Simulation summary

PdTe (space group F-43m)
functional: WC
remark: doubtful: it includes the strain energy of another functional's geometry
energy per atom referenced to the P63/mmc structure: 271.6 meV atom⁻¹

cubic WRh3 (space group Pm-3m, No. 221)
functional: RPA@r2SCAN
energy per atom referenced to the P63/mmc structure: 81.45 meV atom⁻¹

Hf2N2Se (space group P-3m1)
functional: SevenNet-0+D3(BJ) (machine-learned potential)
energy per atom referenced to the P63/mmc structure: 1.17 meV atom⁻¹

1T-NbS2 (space group P-3m1)
functional: DFT-r2SCAN
remark: doubtful: it includes the strain energy of another functional's geometry
energy per atom referenced to the P63/mmc structure: 19.28 meV atom⁻¹

hexagonal LiO (space group P6_3/mmc, No. 194), started as wurtzite
functional: LDA (VWN)
remark: doubtful: it includes the strain energy of another functional's geometry
energy per atom referenced to the P63/mmc structure: 574.5 meV atom⁻¹

SrCl2 (space group P-3m1)
functional: RPA@r2SCAN
energy per atom referenced to the P63/mmc structure: -71.98 meV atom⁻¹

cubic Sc3Ga (space group Pm-3m, No. 221)
functional: TPSS
remark: doubtful: it includes the strain energy of another functional's geometry
energy per atom referenced to the P63/mmc structure: 14.42 meV atom⁻¹

monoclinic Pt2Sn3 (space group P2_1/m, No. 11)
functional: r2SCAN+rVV10
remark: doubtful: it includes the strain energy of another functional's geometry
energy per atom referenced to the P63/mmc structure: 72.92 meV atom⁻¹

tetragonal CaH2 (space group P4_2/mnm, No. 136)
functional: DFT (LDA)
energy per atom referenced to the P63/mmc structure: 142.0 meV atom⁻¹
median energy of optical transitions: 5.878 eV

tetragonal Cu2In (space group I4/mmm, No. 139)
functional: RPA@r2SCAN
energy per atom referenced to the P63/mmc structure: -17.61 meV atom⁻¹

CaCuAs (space group P-62m)
functional: SCAN
remark: doubtful: it includes the strain energy of another functional's geometry
energy per atom referenced to the P63/mmc structure: 105.2 meV atom⁻¹

rhombohedral SnAu (space group R-3m, No. 166)
functional: RPA@r2SCAN
remark: doubtful: it includes the strain energy of another functional's geometry
energy per atom referenced to the P63/mmc structure: 46.75 meV atom⁻¹